Computed values

* hexagonal BaIn₂Sb₂ in P6₃/mmc: r2SCAN+rVV10 (remark: metallic, and in good metals electrons carry most of the heat) bulk-to-shear modulus ratio 1.74, speed of sound (longitudinal) 3.52 km s⁻¹, S-wave velocity VS 2.01 km s⁻¹, average sound velocity 2.23 km s⁻¹, characteristic Debye temperature Θ 202 K, κL,min 0.39 W/m-K
* Zr2NiPdAu2In2 in P-4m2: r2SCAN (remark: metallic, and in good metals electrons carry most of the heat) bulk-to-shear modulus ratio 5.31, speed of sound (longitudinal) 4.04 km s⁻¹, S-wave velocity VS 1.57 km s⁻¹, average sound velocity 1.78 km s⁻¹, characteristic Debye temperature Θ 202 K, κL,min 0.58 W/m-K
* Er10Ru10C19 in Cm: r2SCAN (remark: metallic, and in good metals electrons carry most of the heat) bulk-to-shear modulus ratio 1.84, speed of sound (longitudinal) 5.94 km s⁻¹, S-wave velocity VS 3.33 km s⁻¹, average sound velocity 3.71 km s⁻¹, characteristic Debye temperature Θ 476 K, κL,min 1.3 W/m-K
* monoclinic Mg₂Ag₄Au₃ in C2/m: r2SCAN (remark: metallic, and in good metals electrons carry most of the heat) bulk-to-shear modulus ratio 3.20, speed of sound (longitudinal) 3.63 km s⁻¹, S-wave velocity VS 1.71 km s⁻¹, average sound velocity 1.92 km s⁻¹, characteristic Debye temperature Θ 221 K, κL,min 0.58 W/m-K
* tetragonal MgHfN₂ in I4₁/amd: r2SCAN bulk-to-shear modulus ratio 1.30, speed of sound (longitudinal) 6.96 km s⁻¹, S-wave velocity VS 4.29 km s⁻¹, average sound velocity 4.73 km s⁻¹, characteristic Debye temperature Θ 630 K, κL,min 1.7 W/m-K
* orthorhombic La₂SnO₅ in Pbam: r2SCAN bulk-to-shear modulus ratio 2.32, speed of sound (longitudinal) 5.90 km s⁻¹, S-wave velocity VS 3.09 km s⁻¹, average sound velocity 3.45 km s⁻¹, characteristic Debye temperature Θ 430 K, κL,min 1.2 W/m-K
* orthorhombic PbIBr in Pnma: r2SCAN+rVV10 bulk-to-shear modulus ratio 1.83, speed of sound (longitudinal) 2.22 km s⁻¹, S-wave velocity VS 1.25 km s⁻¹, average sound velocity 1.39 km s⁻¹, characteristic Debye temperature Θ 128 K, κL,min 0.25 W/m-K
* tetragonal Ag₄ZnAl₃ in I4/mmm: r2SCAN (remark: metallic, and in good metals electrons carry most of the heat) bulk-to-shear modulus ratio 3.93, speed of sound (longitudinal) 4.27 km s⁻¹, S-wave velocity VS 1.86 km s⁻¹, average sound velocity 2.10 km s⁻¹, characteristic Debye temperature Θ 247 K, κL,min 0.70 W/m-K
* hexagonal Sr₄Rh₂CuZn in P-6m2: r2SCAN+rVV10 (remark: metallic, and in good metals electrons carry most of the heat) bulk-to-shear modulus ratio 2.79, speed of sound (longitudinal) 3.06 km s⁻¹, S-wave velocity VS 1.51 km s⁻¹, average sound velocity 1.69 km s⁻¹, characteristic Debye temperature Θ 160 K, κL,min 0.34 W/m-K
* monoclinic Li₂C₅O₅·2H₂O in C2/c: r2SCAN+rVV10 bulk-to-shear modulus ratio 3.12, speed of sound (longitudinal) 5.03 km s⁻¹, S-wave velocity VS 2.38 km s⁻¹, average sound velocity 2.68 km s⁻¹, characteristic Debye temperature Θ 376 K, κL,min 1.2 W/m-K
* hexagonal SrRh₂Ir₃ in P6/mmm: r2SCAN (remark: metallic, and in good metals electrons carry most of the heat) bulk-to-shear modulus ratio 2.36, speed of sound (longitudinal) 4.80 km s⁻¹, S-wave velocity VS 2.50 km s⁻¹, average sound velocity 2.80 km s⁻¹, characteristic Debye temperature Θ 320 K, κL,min 0.81 W/m-K
* rhombohedral Sr₃CaPd₈ in R3m: r2SCAN (remark: metallic, and in good metals electrons carry most of the heat) bulk-to-shear modulus ratio 2.64, speed of sound (longitudinal) 4.19 km s⁻¹, S-wave velocity VS 2.10 km s⁻¹, average sound velocity 2.36 km s⁻¹, characteristic Debye temperature Θ 259 K, κL,min 0.64 W/m-K